Calculated properties

gaseous AsCl3⁻, doublet, anion of: arsenic trichloride
functional: ωB97X-D3(BJ)
shortest As–Cl bond length (central atom to ligand): 2.190 Å
largest As–Cl separation between centre and ligand: 2.449 Å
smallest Cl–As–Cl bond angle: 92 °
maximum bond angle θ(Cl-As-Cl): 176 °

gaseous AsCl2(SH)⁻, doublet, anion of: dichloro(sulfanyl)arsine
functional: ωB97X-D3(BJ)
shortest As–Cl bond length (central atom to ligand): 2.417 Å
largest As–Cl separation between centre and ligand: 2.521 Å
As–S separation: 2.225 Å
Cl-As-Cl bond angle: 176 °
smallest angle subtended at arsenic by its chlorine and sulfur neighbours: 86 °
largest Cl–As–S bond angle: 90 °

gaseous AsCl2(NCO)⁺, doublet, cation of: dichloro(isocyanato)arsine
functional: ωB97X-D3(BJ)
shortest As–Cl bond length (central atom to ligand): 2.070 Å
largest As–Cl separation between centre and ligand: 2.084 Å
As–N separation: 1.754 Å
Cl-As-Cl bond angle: 109 °
smallest angle subtended at arsenic by its chlorine and nitrogen neighbours: 105 °
largest Cl–As–N bond angle: 110 °